Computed values

[HSE06 ΔSCF on r2SCAN+rVV10 geometries] AlN(0001) with 75% F coverage relative to the top-layer Al sites, surface Al atom (bonded to 3 N and F; 1.8 Å below the adsorbate-free surface's top heavy atom; one of 2 alike) beside intact adsorbed NH3, coverage 1.00 per nm² (remark: its lab check passed, but had no case like this; the slab has an unscreened polarization field; the slab's own field lowers the top's lines by roughly 0.55 eV against the substrate's; its calibration, in a metal, may not carry over; a bond of the surface opens): core-level Al 2p3/2 binding energy (from the vacuum level of the adsorbate-free surface, calibrated to one measured line) = 80.99 eV